Computed values

- (111) face of bare aluminum, ordered monolayer of the phosphonic acid C4H11O3P (R-PO(OH)2 → RPO3H* + ½ H2, R = butyl), 4.84 molecules per nm², 1 per cell: rev-vdW-DF2 (remark: this kind of calculation missed its lab check) SAM thickness (uncoated surface's top atom to molecules' top atom, H atoms excluded) 7.4 angstrom
- monoclinic ZrO2 (P21/c) alloyed with La and V at 9.38% and 9.38% of the metal sites, respectively, stress-free, one quasi-random Zr26La3V3O64 cell: LDA (remark: not checked against measurements; the polar phase is strongly distorted) ΔE relative to the polar Pca2_1 phase 12.5 meV per formula unit
- monolayer WS2 capped with amorphous HfO2, added F atom (bonded to 1 Hf at 1.91 Å; 1.5 Å into the amorphous HfO2 from the interface) at an O dangling bond (backed by one Hf) with F in place of the O (charge 0; 1.5 Å into the amorphous HfO2 from the interface) in a stack: PBEsol ΔSCF on HSE06+D3(BJ) geometries (remark: atoms' shifts narrowly missed their lab check; one small model of the interface) F 1s core binding energy relative to EV of monolayer WS2, with one-line calibration to experiment 683.02 eV
- reaction CuH* → Cu* + H* on Al/Cu-terminated η2-CuAl(001) (axes b < c < a): harmonic transition-state theory on optB88-vdW//rev-vdW-DF2 (remark: the same calculation in rev-vdW-DF2 missed its lab check on barriers) log10(kf/s⁻¹) at 200 °C 3.0, log10(kf/s⁻¹) at 300 °C 4.8, log10(kf/s⁻¹) at 400 °C 6.1, log10 of the site-normalized backward rate constant in s⁻¹ at unit coverages, 300 °C 8.5